Simulation summary

Q: What does r2SCAN give for trigonal Bi1 In1 Ir1 O6 (#163)?
A: The F_vib including zero-point energy at 50 K is 59 meV atom⁻¹, the F_vib including zero-point energy at 100 K is 56 meV atom⁻¹, the F_vib including zero-point energy at 200 K is 44 meV atom⁻¹, the F_vib including zero-point energy at 298 K is 24 meV atom⁻¹, the F_vib including zero-point energy at 600 K is -75 meV atom⁻¹ and the F_vib including zero-point energy at 1000 K is -263 meV atom⁻¹.

Task: estimate the r2SCAN result for orthorhombic Fe2 Sc1 Si2 (#57) (at 600 K).
Answer: intragrain lattice thermal conductivity along a for a grain size of 100 nm 4.7 W/(m·K), b-axis lattice thermal conductivity of a single 100 nm grain 5.2 W/(m·K) and intragrain lattice thermal conductivity along c for a grain size of 100 nm 7.7 W/(m·K)

Task: estimate the r²SCAN with spin–orbit coupling result for anti-K2NiF4-type K4OBr2.
Answer: intrinsic Seebeck coefficient at 900 K with DOS scattering -768 μV K⁻¹

Task: estimate the r2SCAN result for GaAlN2 (I-42d).
Answer: max. longitudinal piezo coefficient e 0.50 C/m², largest longitudinal piezoelectric modulus d 1.4 pC/N, maximum shear piezoelectric response d_shear 2.5 pC/N, absolute value of the hydrostatic piezoelectric modulus d_h 0.0 pC/N, maximum longitudinal piezoelectric voltage coefficient 17.8 mV m/N and maximum thickness-mode electromechanical coupling coefficient k_t² 0.7 %

Q: What does HSE06 with spin–orbit coupling give for conduction electrons in monoclinic Cu1 Sc1 Te2 (#12)?
A: The thermopower at 600 K for a doping level of 1e+18 cm⁻³ is -312 μV K⁻¹, the thermopower at 600 K for a doping level of 1e+19 cm⁻³ is -457 μV K⁻¹, the thermopower at 600 K for a doping level of 1e+20 cm⁻³ is -273 μV K⁻¹ and the thermopower at 600 K for a doping level of 1e+21 cm⁻³ is -117 μV K⁻¹.

Q: What does r2SCAN give for Y3RhO6 (R-3) (at 300 K)?
A: The frequency ω at which the normalized cumulative κ_L of 100 nm grains reaches 50% is 87 cm⁻¹ and the frequency ω at which the normalized cumulative κ_L of 100 nm grains reaches 90% is 204 cm⁻¹.

Q: What does r2SCAN give for tetragonal strontium trisulfide (#113)?
A: The ordinary index of refraction n_o (E ⊥ c) is 2.433 and the refractive index for light polarized along the c axis is 2.288.

Task: estimate the r²SCAN+rVV10 result for orthorhombic F5 N2 Nb1 (#44).
Answer: mean vibrational wavenumber of the Nb sublattice 260 cm⁻¹, mean vibrational wavenumber of the N sublattice 494 cm⁻¹ and mean vibrational wavenumber of the F sublattice 308 cm⁻¹